Simulation summary

We ran r2SCAN on r2SCAN+rVV10 geometries on an unsupported (001) nanosheet comprising 6 cationic layers of orthorhombic Pca21-ZrO2 (polar axis [001], 1×2 slab with 2 OH⁻ added to the positively poled face and 2 H⁺ to the negatively poled face, 2 Zr replaced by Dy and 1 O removed per 53 Å² cell, Dy in the outermost cation layer of the negatively poled face) (remark: the same calculation in r2SCAN+rVV10 missed its lab check; the doped film is only metastable with the dopants in the middle; includes a rearrangement of a face with the dopants in the middle) and found that its ΔE_seg(Dy) relative to the middle of the film, < 0 if favorable is -0.200 eV per Dy.